Cu (Fm-3m), cleavage through a sheet of Zn on Cu sites in the (100) plane, 3.92 Zn per nm² or 1 per 4 primitive cells of the plane, neutral cell, cut between atomic planes 1.79 Å apart; PBEsol on rescaled r²SCAN geometries (remark: the same calculation in r2SCAN missed its lab check); change in relaxed work of separation per Zn atom (bulk-to-surface segregation energy, negative if embrittling) -0.29 eV; relaxed (W_sep − W_sep,pure)/W_sep,pure -5.1 %